First-principles data

| formula | space group | theory | result |
|---|---|---|---|
| Sc<sub>2</sub>Ni<sub>3</sub>Rh | R-3m | DFT-r2SCAN | interband contribution to ε<sub>2</sub> at 0.5 eV 89; interband contribution to ε<sub>2</sub> at 0.75 eV 62; interband contribution to ε<sub>2</sub> at 1 eV 39; interband contribution to ε<sub>2</sub> at 1.25 eV 34; interband contribution to ε<sub>2</sub> at 1.5 eV 34; interband contribution to ε<sub>2</sub> at 2 eV 27 |
| CmOCl | P4/nmm | DFT-r2SCAN | distance to the convex hull 0.0 meV/atom; cohesive energy 5.91 eV per atom; volumetric mass density 9.14 g cm⁻³; total magnetic moment 0.00 μB per formula unit; ΔH<sub>f</sub> (incl. SOC) -3.240 eV per atom |
| La<sub>3</sub>Ni<sub>7</sub>Au<sub>2</sub> | R-3m | DFT-r2SCAN | resistivity–mean free path product along the worst axis 30.7 ×10⁻¹⁶ Ω m² |
| HfTa<sub>2</sub>Al<sub>4</sub> | I4/mmm | DFT-r2SCAN | theoretical band gap E<sub>g</sub> 0.0 eV |